First-principles data

a bilayer of α-In2Se3-type In2S3 (fourfold side down) on α-In2Se3-type In2S3 (fourfold side up) midway between AcBbA BcCaB and AcBbA CaAbC stacking, at -2% biaxial strain, sites lettered from the bottom, anions in capitals by optB86b-vdW (remark: not checked against measurements; a layer's own planes slip at some shifts, so it may keep its form only by symmetry) => total energy with respect to the AcBbA BcCaB configuration 17.47 meV per unit cell, interlayer gap Δz between the interfacial atomic planes 3.099 angstrom